Within r2SCAN, a neutral Sc-on-Sn antisite in ScRuPtSn in I-4m2 (32-atom cell) is found to have a mean outward NN displacement Δr around the defect of -0.011 Å and a largest host-atom relaxation distance of 0.044 Å.
A neutral Se antisite on the Ag site (Se_Ag) in rhombohedral Ag2CoSn3Se8 in R-3m, No. 166 (cell size N_atoms = 28) was studied in PBEsol, where its mean outward NN displacement Δr around the defect equals -0.030 Å and its largest host-atom relaxation distance equals 0.155 Å.
A neutral Ti antisite on the Pd site (Ti_Pd) in orthorhombic Ti2Pd2InSb in Fdd2, No. 43 (cell size N_atoms = 24) was studied in r2SCAN, where its mean outward NN displacement Δr around the defect equals 0.032 Å and its largest host-atom relaxation distance equals 0.073 Å.
Within r2SCAN, a neutral Ga vacancy defect (Vac_Ga) (site 7 of 7) in monoclinic Ga7P4As2Sb in Cm, No. 8 (cell size N_atoms = 42) is found to have a mean outward NN displacement Δr around the defect of -0.038 Å and a largest host-atom relaxation distance of 0.156 Å.
Within r2SCAN, a neutral Zn vacancy defect (Vac_Zn) in tetragonal Y3Zn2Ga in P4/mmm, No. 123 (cell size N_atoms = 24) is found to have a mean outward NN displacement Δr around the defect of -0.024 Å and a largest host-atom relaxation distance of 0.049 Å.
A neutral Fe antisite on the Co site (Fe_Co) (site 1 of 2) in hexagonal FeCo6Ge in P-6m2, No. 187 (cell size N_atoms = 24) was studied in r2SCAN (remark: doubtful: the cells may differ in a second way, such as a distortion that only some of them made, so their differences needn't come from the stated change), where its mean outward NN displacement Δr around the defect equals 0.019 Å and its largest host-atom relaxation distance equals 0.154 Å.
Within PBEsol, a neutral Rb vacancy in Rb2PdAgF6 in I4/mmm (30-atom cell) is found to have a mean outward NN displacement Δr around the defect of 0.066 Å and a largest host-atom relaxation distance of 0.119 Å.
A neutral Au antisite on the Ni site (Au_Ni) in tetragonal ScNi2Au in P4/mmm, No. 123 (cell size N_atoms = 32) was studied in r2SCAN, where its mean outward NN displacement Δr around the defect equals 0.054 Å and its largest host-atom relaxation distance equals 0.082 Å.
A neutral Si vacancy defect (Vac_Si) (14-fold site) in orthorhombic TiTaNi2Si2 in Amm2, No. 38 (cell size N_atoms = 24) was studied in r2SCAN, where its mean outward NN displacement Δr around the defect equals 0.006 Å and its largest host-atom relaxation distance equals 0.231 Å.
A neutral Hf-on-Rh antisite in HfRh2Ga in P4/mmm (32-atom cell) was studied in r2SCAN, where its mean outward NN displacement Δr around the defect equals 0.054 Å and its largest host-atom relaxation distance equals 0.088 Å.
Within HSE06, a neutral Sn vacancy defect (Vac_Sn) in orthorhombic SrPbSn2O6 in Imm2, No. 44 (cell size N_atoms = 30) is found to have a mean outward NN displacement Δr around the defect of 0.295 Å and a largest host-atom relaxation distance of 0.846 Å.
A neutral Bi antisite on the Te site (Bi_Te) (site 3 of 3) in rhombohedral Sn4BiTe5 in R-3m, No. 166 (cell size N_atoms = 30) was studied in r2SCAN, where its mean outward NN displacement Δr around the defect equals -0.022 Å and its largest host-atom relaxation distance equals 0.108 Å.
A neutral Se vacancy defect (Vac_Se) (next to 1 Cd and 3 Mg) in rhombohedral MgCd2Zn2Se5 in R3m, No. 160 (cell size N_atoms = 40) was studied in r2SCAN, where its mean outward NN displacement Δr around the defect equals -0.287 Å and its largest host-atom relaxation distance equals 0.960 Å.
A neutral O vacancy defect (Vac_O) (5-fold site) in monoclinic Li3BiO4 in P2/c, No. 13 (cell size N_atoms = 32) was studied in r2SCAN, where its mean outward NN displacement Δr around the defect equals 0.109 Å and its largest host-atom relaxation distance equals 0.325 Å.
A neutral Ru vacancy defect (Vac_Ru) (site 4 of 4) in orthorhombic TaNbRu4Rh2 in Pmm2, No. 25 (cell size N_atoms = 32) was studied in r2SCAN, where its mean outward NN displacement Δr around the defect equals -0.010 Å and its largest host-atom relaxation distance equals 0.036 Å.
A neutral Fe vacancy defect (Vac_Fe) in tetragonal BaFeRhAs2 in I-4m2, No. 119 (cell size N_atoms = 25) was studied in r2SCAN, where its mean outward NN displacement Δr around the defect equals -0.003 Å and its largest host-atom relaxation distance equals 0.093 Å.